Simulation summary

Compound & Symmetry & Functional & K/G & Longitudinal sound velocity v$_L$ [km s⁻¹] & Transverse wave speed c$_T$ [km s⁻¹] & Average speed of sound [km s⁻¹] & T$_D$ [K] & Minimum lattice thermal conductivity [W/m-K] \\
\hline
AuAsSe & P21/c & r²SCAN+rVV10 & 2.20 & 2.79 & 1.48 & 1.66 & 172 & 0.39 \\